| formula | symmetry | system | method | remark | result |
|---|---|---|---|---|---|
| monoclinic zirconia | P21/c | pair made of an aluminum dopant on a zirconium site and a vacancy on the oxygen sublattice (Al_Zr–V_O), minimum-energy configuration at every charge state | hybrid DFT (HSE06) | the supercell may bias an open shell's anisotropy; a doubtful electronic state; not checked against measurements | transition level above the valence band top at a hydrostatic volume change of -1.5% (+1/0) 4.274 eV; transition level above the valence band top at a hydrostatic volume change of +1.5% (+1/0) 4.261 eV; transition level above the valence band top at -2% biaxial strain in the (001) plane (+1/0) 4.422 eV; transition level above the valence band top at +2% biaxial strain in the (001) plane (+1/0) 4.172 eV; transition level above the valence band top at -1% strain under uniaxial stress along [100] (+1/0) 4.286 eV; transition level above the valence band top at +1% strain under uniaxial stress along [100] (+1/0) 4.228 eV |
| non-crystalline Ta2O5 with 4.7 surface OH groups per square nanometer | - | reaction O-H* + HfCp(OMe)3 → O-Hf(OMe)3* + CpH (HfCp(OMe)3 = (cyclopentadienyl)trimethoxohafnium), lateral cell area 1.27 nm², under 10 Pa of gas | transition-state theory on r2SCAN+rVV10 | this method missed its lab check on sticking probabilities; includes a rearrangement of the surface; one patch of a glass that a learned potential made; the slab has a lower form; with estimated vibrations | log10 of the net rate per site in s⁻¹, ignoring competing reactions (150 °C) 1.4; log10 of the net rate per site in s⁻¹, ignoring competing reactions (250 °C) 3.6; log10 of the net rate per site in s⁻¹, ignoring competing reactions (350 °C) 3.0; log10 of the net rate per site in s⁻¹, ignoring competing reactions (450 °C) 1.7 |
| gaseous CoCl2(AsH3) | - | name: (arsine)dichlorocobalt | CCSD(T)//ωB97X-D3(BJ) | not checked against measurements | vertical ionization energy 9.40 eV; vertical electron affinity 1.95 eV; adiabatic electron affinity 2.11 eV; anion vertical detachment energy 2.37 eV |
| CF4 on α-cristobalite SiO2 (101) with 4.9 CH3 groups bonded to Si per square nanometre | - | associative (non-dissociative) adsorption at 0.61 nm⁻² | HSE06-D3//r2SCAN+rVV10 | not checked against measurements | adsorption energy (negative if bound) -0.11 eV |
| indium gallium zinc oxide (ZnInGaO4) | R3m | calcium dopant on a zinc site (Ca_Zn), ordered structure, neutral charge state, defect concentration 1×10²⁰ cm⁻³ | r2SCAN + T-matrix and Boltzmann transport | this method missed its lab check; the real, disordered material conducts heat much less well | mean phonon-defect scattering rate from the force-constant change alone (0.5 THz) 0.028 ns⁻¹; mean phonon-defect scattering rate from the force-constant change alone (1 THz) 0.40 ns⁻¹; mean phonon-defect scattering rate from the force-constant change alone (1.5 THz) 3.2 ns⁻¹; mean phonon-defect scattering rate from the force-constant change alone (2 THz) 10 ns⁻¹; mean phonon-defect scattering rate from the force-constant change alone (3 THz) 47 ns⁻¹; mean phonon-defect scattering rate from the force-constant change alone (4 THz) 17 ns⁻¹ |
| F on O's site in amorphous In-Ga-Zn oxide (In:Ga:Zn = 3:1:2) | - | at an O site originally bonded to Ga at 1.85 Å, Zn at 2.02 Å, Zn at 2.05 Å, In at 2.11 Å | HISS | a learned potential made the glass; not checked against measurements; one site in one model | reaction energy of filling the O vacancy (negative if favourable) (from ½F2, charge 0 when empty and +1 when filled, Fermi level at the conduction band minimum) -3.98 eV; reaction energy of filling the O vacancy (negative if favourable) (from ½F2, charge +2 when empty and +1 when filled, Fermi level at the conduction band minimum) -3.86 eV |
| reaction Mo(CH3NCH2)(N(CH3)2)* → Mo(N(CH3)2)* + CH3NCH2* on Mo(110) | - | - | harmonic transition-state theory on rev-vdW-DF2 | this method missed its lab check on barriers | log10 of the forward rate constant in s⁻¹ (200 °C) 2.6; log10 of the forward rate constant in s⁻¹ (300 °C) 4.5; log10 of the forward rate constant in s⁻¹ (400 °C) 5.8; log10 of the backward rate constant in s⁻¹ (300 °C, per site at unit coverages) 8.6 |
| free-standing Hf0.5Zr0.5O2 slab (parent phase: polar orthorhombic Pca21, orientation: (001), cation layers: 6) | - | polar axis c, Hf and Zr in alternate planes, at +3% biaxial strain, with 1 × (OH⁻ added on the positive face and H⁺ added on the negative face) per 28 Å² cell | one-shot HSE06 on r2SCAN+rVV10 orbitals and geometries | not checked against measurements; includes the effect of the field from its faces' net charge; rough, as the bare film leaves this phase | energy change from the bare film (per pair of charges put on the faces, taking up H2O, negative if favorable) -0.158 eV |